First-principles data

Q: What does PBEsol at r2SCAN's lattice give for a Mg–C defect pair (Mg$_{Hf}$–C$_{O}$) in HfO$_2$ (Pca2$_1$, no. 29) (C1-symmetric defect at the 3-fold O site, q = +2)?
A: The ⟨d(C–O)⟩ over 2 O neighbors of the defect C is 1.315 Å.